DFT results

When the electron-attachment-induced cleavage of vapor-phase SbOCl into neutral SbCl and the atomic oxygen anion is calculated with CCSD(T)//ωB97X-D3(BJ) (remark: not checked against measurements), the thermodynamic energy threshold E_thr at 0 K is 3.15 eV.